{"formula": "V₂TaGe₆", "sg": "C222, #21", "xc": "DFT (PBEsol)", "formation energy [eV/atom]": -0.28}
{"formula": "Pd₄Se", "sg": "Fdd2, #43", "xc": "HSE06 hybrid DFT", "remark": "doubtful: it includes the strain energy of another functional's geometry", "formation energy [eV/atom]": -0.23}
{"formula": "BiGaTeO6", "sg": "P312", "xc": "r2SCAN meta-GGA", "formation energy [eV/atom]": -1.49}
{"formula": "AlGa₂P₂Sb", "sg": "Imm2, #44", "xc": "r2SCAN+SOC", "remark": "doubtful: it includes the strain energy of another functional's geometry", "formation energy [eV/atom]": -0.42}
{"formula": "Co₃SiGe₂", "sg": "P3̄m1, #164", "xc": "DFT (PBEsol)", "formation energy [eV/atom]": -0.23}
{"formula": "V₃C₂", "sg": "Cmcm, #63", "xc": "r2SCAN meta-GGA", "formation energy [eV/atom]": -0.64}
{"formula": "BaSrIrGa", "sg": "R3m", "xc": "r2SCAN meta-GGA", "formation energy [eV/atom]": -0.48}
{"formula": "PtFe₂CrZr₈", "sg": "C222, #21", "xc": "DFT (PBEsol)", "formation energy [eV/atom]": -0.23}
{"formula": "chalcopyrite GaCuTe₂", "sg": "I4̄2d, #122", "xc": "r2SCAN meta-GGA", "formation energy [eV/atom]": -0.35, "lab value": "formation enthalpy = -168.2 kJ/mol"}
{"formula": "Hf₄Cu₂YLaN₈", "sg": "Amm2, #38", "xc": "vdW-DF3-opt2", "remark": "doubtful: it includes the strain energy of another functional's geometry", "formation energy [eV/atom]": -1.54}
{"formula": "PdRb₂Br₂ClI", "sg": "Amm2, #38", "xc": "HSE06 hybrid DFT", "formation energy [eV/atom]": -1.39}
{"formula": "ZnPt₂Fe", "sg": "P4/mmm, #123", "xc": "HSE06 hybrid DFT", "remark": "doubtful: it includes the strain energy of another functional's geometry", "formation energy [eV/atom]": -0.61}